Computed values

| Compound | Case | Theory | Remark | Harmonic wavenumber [cm-1] |
|---|---|---|---|---|
| α-cristobalite SiO2(101) with 4.9 single silanols per nm² | gain peak (mostly the antisymmetric C-H stretch of CH2 bonded to two C; the higher in wavenumber of 2 such) in the infrared difference spectrum (after less before, reacting groups only, field normal to the surface, 20 cm-1 line width) of the step O-H* + Ir(MeCp)(chd) → O-Ir(chd)* + MeCpH (chd = 1,3-cyclohexadiene), 1.6 nm² cell | r²SCAN+rVV10 | such values missed their lab check in r2SCAN+rVV10; the product may have lower forms | 3083 |